DFT results

Within r2SCAN, the Zr-Fe-Ga compound Zr6FeGa2 (P-62m, hexagonal) is found to have a formation energy of -0.35 eV per atom.
Within r2SCAN, the Sr-Hg-Cd compound SrHgCd2 (Cmcm, orthorhombic) is found to have a formation energy of -0.39 eV per atom.
Within r2SCAN+rVV10, strontium gallium oxide (Sr3Ga2O6) (R-3, rhombohedral) is found to have a formation energy of -2.66 eV per atom.
Within r2SCAN, Lu2H3As3O9 (Pnma, orthorhombic) is found to have a formation energy of -1.75 eV per atom.
Within r2SCAN+rVV10, scandium aluminum nitride (ScAlN2) (Pna2_1, orthorhombic) is found to have a formation energy of -1.78 eV per atom.
Within r2SCAN, SrYAl3O7 (Cmm2) is found to have a formation energy of -3.44 eV per atom.
Within r2SCAN+rVV10, Ba2ZnN2 (I4/mmm) is found to have a formation energy of -0.66 eV per atom.
BiIn7As8S32 (I-4, tetragonal) was studied in HSEsol, where its formation energy equals -0.25 eV per atom.
GdLu3O6 (Ibca) was studied in r2SCAN, where its formation energy equals -3.82 eV per atom.
Within r2SCAN+rVV10, tantalum monoboride (TaB) (Cmcm, orthorhombic) is found to have a formation energy of -0.90 eV per atom.
calcite LuBO3 (R-3c) was studied in r2SCAN, where its formation energy equals -3.32 eV per atom.
Within r2SCAN, mercury nickel oxide (HgNi3O6) (C2/m, monoclinic) is found to have a formation energy of -0.88 eV per atom.
Within r2SCAN+rVV10, beta-tin monosulfide (Cmcm, orthorhombic) is found to have a formation energy of -0.50 eV per atom. In experiments on SnS (Pnma), the formation enthalpy is -25 kcal/mol (298 K).
Within r2SCAN, hafnium silicon selenide (HfSiSe) (P4/nmm, tetragonal) is found to have a formation energy of -1.10 eV per atom.
Within r2SCAN+rVV10, La2O2(O2) (C2/m, monoclinic) is found to have a formation energy of -3.20 eV per atom.
Zn16PSe15 (Cm, monoclinic) was studied in r2SCANh, where its formation energy equals -0.82 eV per atom.
platinum telluride (Pt2Te3) (R-3m, rhombohedral) was studied in r2SCAN+D4, where its formation energy equals -0.42 eV per atom.
Within r2SCAN+rVV10, AuSbS (Pnma, orthorhombic) is found to have a formation energy of 0.05 eV per atom.
Within r2SCAN+rVV10, alpha-potassium nitrate is found to have a formation energy of -1.11 eV per atom. When it is measured, the formation enthalpy is -494.5 kJ/mol (niter, 298 K).
NaCl-type zinc selenide was studied in r2SCAN, where its formation energy equals -0.53 eV per atom. When ZnSe (α, F-43m) is measured, the formation enthalpy is -170.5 kJ/mol (298.15 K, third-law evaluation, transpiration vapour pressure).
TaTe4 (P4/ncc) was studied in r2SCAN+rVV10, where its formation energy equals -0.30 eV per atom.
Within r2SCAN, nickel rhodium sulfide (Ni2RhS4) (Imma, orthorhombic) is found to have a formation energy of -0.54 eV per atom.
Within rev-vdW-DF2, YGaTe3 (Cmc21) is found to have a formation energy of -0.83 eV per atom.
FeCo5 (P-3m1) was studied in r2SCAN, where its formation energy equals -0.07 eV per atom.